Within r2SCAN+U, CaNiTiP3O12 [#161] is found to have a plasma frequency of 0.97 eV, a rms Fermi velocity of 2.53 ×10⁵ m/s, a resistivity times mean free path of 142 ×10⁻¹⁶ Ω m², a lowest plasma frequency of 0.89 eV, a highest plasma frequency of 1.11 eV and a resistivity times mean free path along best axis of 116 ×10⁻¹⁶ Ω m².
Within r2SCAN meta-GGA, Mg3Ba [#225] is found to have an interband ε2 (0.5 eV) of 48, an interband ε2 (0.75 eV) of 33, an interband ε2 (1 eV) of 25, an interband ε2 (1.25 eV) of 21, an interband ε2 (1.5 eV) of 25 and an interband ε2 (2 eV) of 22.